Computed values

formula; case; method; remark; ΔE_diss(0 K) [eV]
the gas-phase dissociation SiH3(OAc)⁺ (in loosely held pieces) → SiH3⁺ + OAc; -; ωB97M-V//ωB97X-D3(BJ); not checked against measurements; 3.06
gas-phase dissociation SiF3(OEt)⁻ → SiF2(OEt) + F⁻; -; ωB97M-V//ωB97X-D3(BJ); "not checked against measurements; the ion is at best metastable; a dipole-bound anion wouldn't show in this basis"; 2.95
the gas-phase dissociation WF2Cl⁺ → WF2⁺ + Cl; -; ωB97M-V//ωB97X-D3(BJ); "not checked against measurements; a ground state's spin is unsure"; 4.16
fragmentation of gas-phase MgBr(OH)⁺ to OH⁺ and neutral MgBr; -; ωB97M-V//ωB97X-D3(BJ); not checked against measurements; 7.25
formation of Cl⁺ and Mo(O)H by cleavage of the rearranged molecular ion Mo(O)HCl⁺ in the gas phase; -; ωB97M-V//ωB97X-D3(BJ); not checked against measurements; 9.19
gas-phase dissociation InMe(SiMe3)⁺ → In(SiMe3)⁺ + CH3; -; ωB97M-V//ωB97X-D3(BJ); not checked against measurements; 2.44
gas-phase dissociation CuF(dmap)⁺ → CuF + dmap⁺ (rearranged); dmap: 1-dimethylamino-2-propoxo; ωB97M-V//ωB97X-D3(BJ); "not checked against measurements; a ground state's spin is unsure; the ion is at best metastable"; -0.45
SiF⁺ + Br dissociation pathway of isolated SiFBr⁺; -; ωB97M-V//ωB97X-D3(BJ); not checked against measurements; 1.21
gas-phase dissociation SnMe3(vinyl)⁺ → SnMe2(vinyl)⁺ + CH3; -; ωB97M-V//ωB97X-D3(BJ); not checked against measurements; 0.65
the gas-phase dissociation W(OH)⁺ → W⁺ + OH; -; ωB97M-V//ωB97X-D3(BJ); not checked against measurements; 4.73
the gas-phase dissociation AlCl2(AsH3)⁺ → AlCl(AsH3)⁺ + Cl; -; ωB97M-V//ωB97X-D3(BJ); not checked against measurements; 4.74
gas-phase dissociation InF3(py)⁻ → InF3⁻ + pyridine; py: pyridine; ωB97M-V//ωB97X-D3(BJ); not checked against measurements; 0.42